Computed values

monoclinic MnRuSi2 (P21, No. 4), using the MnFeSi2 cell parameters by PBEsol → DOS within ~0.2 eV of EF 0.676 states/eV per atom, electron spin polarization in an energy window around EF -11.66 %, maximum site-projected spin moment 0.357 μ_B
cubic MnGe (P213, No. 198), under biaxial strain of -1% in the (111) plane by r2SCAN (remark: doubtful) → V/N 13.6 Å^3/atom